DFT results

r2SCAN run on S4ScY3 (Cmmm) finished: ΔH_f = -2.21 eV per atom
r2SCAN run on Sc2SiZn3 (Fmmm) finished: ΔH_f = -0.51 eV per atom
r2SCAN run on Ni2Pd3Pt3 (Immm) finished: ΔH_f = -0.07 eV per atom
r2SCAN run on Cu4O5Pt (P2/m) finished: ΔH_f = -0.72 eV per atom